First-principles data

With a learned potential, on slabs that it relaxed and DFT didn't, we obtain for Ti₃Mo₂Si₃C in P6₃/mcm, No. 193 (face: (0 0 1)) a mean surface energy γ of the equilibrium morphology (slabs relaxed by ML force field, not by DFT) of 2.72 J/m2, an area fraction of the dominant facet family in the Wulff shape (MLIP-relaxed slabs, no DFT relaxation) of 36 %, a flatness of the equilibrium crystal shape from slabs relaxed with a machine-learning potential rather than DFT of 1.02, an equilibrium crystal shape (ECS) elongation from MLFF-relaxed slabs without DFT relaxation of 1, a Wulff shape sphericity (MLIP-relaxed slabs, no DFT relaxation) of 0.97 and a {001} contribution to the surface area of the equilibrium crystal shape (ECS), from slabs optimized with an ML potential rather than DFT of 3 %. Calculations on La3BiTe3 in P213 with a learned potential, on slabs that it relaxed and DFT didn't yield a mean surface energy γ of the equilibrium morphology (slabs relaxed by ML force field, not by DFT) of 0.82 J/m2, an area fraction of the dominant facet family in the Wulff shape (MLIP-relaxed slabs, no DFT relaxation) of 34 %, a flatness of the equilibrium crystal shape from slabs relaxed with a machine-learning potential rather than DFT of 1, an equilibrium crystal shape (ECS) elongation from MLFF-relaxed slabs without DFT relaxation of 1 and a Wulff shape sphericity (MLIP-relaxed slabs, no DFT relaxation) of 0.98. With a learned potential, on slabs that it relaxed and DFT didn't, we obtain for CaDyRu₂Si₂ in P4/nmm, No. 129 a mean surface energy γ of the equilibrium morphology (slabs relaxed by ML force field, not by DFT) of 1.13 J/m2, an area fraction of the dominant facet family in the Wulff shape (MLIP-relaxed slabs, no DFT relaxation) of 56 %, a flatness of the equilibrium crystal shape from slabs relaxed with a machine-learning potential rather than DFT of 2.73, an equilibrium crystal shape (ECS) elongation from MLFF-relaxed slabs without DFT relaxation of 1 and a Wulff shape sphericity (MLIP-relaxed slabs, no DFT relaxation) of 0.78. With a learned potential, on slabs that it relaxed and DFT didn't, we obtain for La₃In₂Ga₃O₁₂ in Ia3̄d, No. 230 a mean surface energy γ of the equilibrium morphology (slabs relaxed by ML force field, not by DFT) of 1.65 J/m2, an area fraction of the dominant facet family in the Wulff shape (MLIP-relaxed slabs, no DFT relaxation) of 51 %, a flatness of the equilibrium crystal shape from slabs relaxed with a machine-learning potential rather than DFT of 1, an equilibrium crystal shape (ECS) elongation from MLFF-relaxed slabs without DFT relaxation of 1 and a Wulff shape sphericity (MLIP-relaxed slabs, no DFT relaxation) of 0.97.